1. gas-phase dissociative electron attachment e⁻ + AsH(NEtMe)2 → As(NEtMe)2 + H⁻: PBE0-D3(BJ)//ωB97X-D3(BJ) (remark: not checked against measurements) thermochemical threshold Eth(0 K) 2.18 eV
2. isolated Sc atom on substrate-free 1H-WSe2 single layer with a same-side Se vacancy pair on nearest-neighbour sites of the upper face, where the adatom comes to rest from above, 2D periodic sheet model with 79 atoms: r2SCAN+rVV10 ε_HOMO relative to E_vac on the atom's side -4.61 eV, E_LUMO − E_vac (atom side) -4.13 eV
3. baddeleyite (O2Zr), nearest-neighbor Ge_Zr–Nb_Zr pair, charge -2, spin 1/2, about C1 symmetry, nucleus: O with 1 Ge at 1.98 Å, 1 Nb at 2.00 Å and 1 Zr at 2.05 Å, 2.0 Å from the atom with the most spin: PBEsol on HSE06 geometries a_iso(¹⁷O) 2.28 MHz, ¹⁷O dipolar hyperfine coupling T (A∥ = a_iso + 2T) -0.93 MHz, ¹⁷O NQCC 1.24 MHz, local spin population from Voronoi analysis 0.007 electrons
4. the reaction Mo(cyclo[C(CH2)CHCHCHCHCH])(PhMe)* → Mo(PhMe)* + cyclo[C(CH2)CHCHCHCHCH]* on Mo(110) precovered with 9.1 O per nm², 1.75 nm² cell: rev-vdW-DF2 (remark: this method missed its lab check on clean surfaces' barriers; the saddle has no imaginary mode on a rigid slab; the clean surface was searched harder than the layer; the saddle is mainly another motion than the bond's breaking; it binds differently on the clean surface; the clean surface's cell may differ in width) difference in gas-referenced transition-state energy between the covered and clean surfaces (covered − clean) 2.11 eV
5. reaction SiH2Cl2* → SiH2Cl* + Cl* on Si-terminated MnP-type RhSi(011) (axes b < a < c) precovered with 4.4 CH2CHCH2 per nm², simulation cell of 1.58 nm² in the surface plane: harmonic transition-state theory on rev-vdW-DF2 (remark: this method missed its lab check on clean surfaces' barriers; the layer rearranges into a higher form than its reference, and a lower one may exist; the barrier may be too high, as the path starts above the reactants' lowest state) log10 of the reverse rate constant in s⁻¹ at 300 °C, per site at unit coverages -8.6
6. Al2O3 in R-3c, cleavage through a sheet of interstitial H in the (01-12) plane, corundum-type structure, 4.1 H per nm² or 1 per primitive cell of the plane, neutral cell, cut between atomic planes 1.35 Å apart, with O outermost on both sides: DFT (r2SCAN) maximum atomic moment m_max at a rigid cleavage opening of 2.2 Å 0.28 μB, largest magnetic moment on any atom after complete rigid separation 0.28 μB
7. amorphous In-Ga-Zn-O (In:Ga:Zn = 4:1:1), O atom (bonded to 3 In and 1 Ga; 2.53 Å from the defect) at an O vacancy holding one H (charge +1; as H on metal; the missing O was bonded to 2 In, 1 Ga and 1 Zn; nearest metals Ga at 1.6 Å, Zn at 2.1 Å, In at 2.4 Å, In at 2.5 Å and Ga at 3.2 Å): DFT (r2SCAN) (remark: such values missed their lab check; a learned potential made the glass) ¹⁷O quadrupole coupling constant (C_Q) 2.11 MHz, quadrupole asymmetry parameter η 0.56
8. α-cristobalite SiO2(101) with 4.9 single silanols per nm², reaction O-Zr(C5H5)(NMe2)2* + H2O2 → O-Zr(C5H5)(NMe2)(OOH)* + HNMe2 (co-reactant's ligand exchange; following O-H* + ZrCp(NMe2)3 → O-Zr(C5H5)(NMe2)2* + HNMe2; the grafted Zr is bonded to one O of the surface), 1.63 nm² cell: r2SCAN+rVV10 ε_HOMO of the starting slab relative to the vacuum level -5.35 eV, slab ε_LUMO referenced to the vacuum level (before reaction) -1.30 eV, outward dipole moment of the cell at the transition state relative to the unreacted surface 0.01 e Å, transition-state Hirshfeld charge of the reacting zirconium atom 0.99 e
9. TS for the abstraction InCl3 + GeH3 → InCl2 + GeH3Cl in the gas phase, doublet PES: ωB97X-D3(BJ) In···Cl separation in the bond undergoing cleavage 2.53 Å, MBO of the breaking In–Cl bond 0.51, incipient Ge–Cl bond distance 2.46 Å, MBO of the forming Ge–Cl bond 0.56
10. bimolecular gas-phase insertion step SiHCl + GaF3 → Ga(SiHClF)F2: ωB97M-V//ωB97X-D3(BJ) heat of reaction ΔH at 298 K -270.4 kJ mol⁻¹, ΔG_rxn (100 °C, 1 bar) -215.0 kJ mol⁻¹, ΔG_rxn (200 °C, 1 bar) -199.2 kJ mol⁻¹, ΔG_rxn (300 °C, 1 bar) -183.5 kJ mol⁻¹, ΔG_rxn (400 °C, 1 bar) -167.8 kJ mol⁻¹
11. gaseous CaMe2, name: dimethylcalcium: binary-encounter-Bethe (BEB) theory on G0W0 levels//ωB97X-D3(BJ) (remark: not checked against measurements) ⟨σ_ion v⟩ for Maxwellian electrons at kT_e = 2 eV 1.1e-15 m³/s, ⟨σ_ion v⟩ for Maxwellian electrons at kT_e = 3 eV 6e-15 m³/s, ⟨σ_ion v⟩ for Maxwellian electrons at kT_e = 5 eV 2.8e-14 m³/s, ⟨σ_ion v⟩ for Maxwellian electrons at kT_e = 10 eV 1.1e-13 m³/s
12. zinc-blende GaP in F-43m, Ir on Ga's site, in its lowest form at each charge: DFT (r2SCAN) (remark: the spin is unsure; not checked against measurements) ΔV_rel (q = -1, EF = EV) -3.1 Å3, trace of the relaxation volume tensor for q = -1, EF at the CBM 0.0 Å3, dE_f/dε_∥ ((001) biaxial strain, tension positive, charge state -1, EF = E_VBM) 19 meV/%, formation energy strain slope, uniaxial tension ∥ [110], q = -1, EF − E_VBM = 0 9 meV/%
13. clean RuO2(110), reaction N2H4 → NHNH2* + H* (dissociative adsorption), 1.18 nm² slab cell: rev-vdW-DF2//r2SCAN+rVV10 (remark: r2SCAN+rVV10 missed its lab check on barriers; its electronic state is in doubt; r2SCAN+rVV10's magnetism here may be an artefact) Ea (relative to the adsorbed state) 0.31 eV, ΔE‡ measured from the infinitely separated reactants -2.13 eV, reverse barrier 0.16 eV
14. fluorinated monoclinic HfO2(001) surface with 7.6 bridging F atoms per nm², surface Hf atom (bonded to 4 O and 2 F, and to O of the adsorbate; 1.0 Å below the adsorbate-free surface's top heavy atom) beside intact adsorbed HCOOH, adsorbate coverage of 0.95 per nm²: r2SCAN ΔSCF on r2SCAN+rVV10 geometries (remark: its lab check passed, but had no case like this; one of several forms of this termination; the surface is metastable, as it has a lower form; its calibration, in a metal, may not carry over; less sure for a transition metal in a compound) EB(Hf 4f7/2) (adsorbate-free surface E_vac = 0, calibrated to one experimental line) 22.90 eV
15. cubic AlNi in Pm-3m, Os_Ni defect, element-rich limits at μi = μi(pure element) or where a vacancy formation energy reaches zero, other compounds neglected: DFT (r2SCAN) (remark: not checked against measurements) dissolution energy of Os from bulk Os (Ni-rich) 0.48 eV, dissolution energy of Os from bulk Os (Al-rich) -0.58 eV
16. MgZnO2 in Pmc21, Li on Zn's site, an ordered alloy: hybrid DFT (HSE06) (remark: a lower state may be missing; a charge may not be stable; not checked against measurements) zero-phonon line (ZPL) for electron capture at q = 0 3.20 eV, dFC (electron capture, initial charge state 0) 1.16 eV, mean phonon energy Eph for capture of an electron by the 0 charge state 54 meV, HR factor S, lower limit (e⁻ capture, charge state 0) 21.5, classical electron capture barrier ΔEb (initial charge 0) 0.90 eV, emission maximum assuming radiative electron capture by a center of charge 0 2.04 eV